Computed values

surface-fluorinated β-Ga2O3(010), 11.6 F nm⁻², top Ga atom (originally bonded to 3 F and 2 O) carrying 1 CH3CN, A = 1.37 nm² per surface cell | r²SCAN+rVV10 (remark: the surface is metastable, as it has a lower form) | Bader partial charge on the gallium atom 2.10 e | net Bader charge of all ligands 0.16 e | displacement of the Ga atom away from the surface 0.17 Å | length of the shortest bond between Ga and a surface atom 1.89 Å | number of remaining Ga–surface bonds 5
5-coordinated surface site of GaF3 (01-12), top Ga atom (originally bonded to 5 F) carrying 1 I (the surface has 1 F fewer), A = 2.01 nm² per surface cell | r²SCAN+rVV10 (remark: a state may be metastable) | Bader partial charge on the gallium atom 2.10 e | displacement of the Ga atom away from the surface 0.17 Å | length of the shortest bond between Ga and a surface atom 1.88 Å | number of remaining Ga–surface bonds 5
ferroelectric lithium niobate, Li-site Ga | r2SCAN | net atomic charge of Ga from Bader analysis, defect charge state +2 2.02 e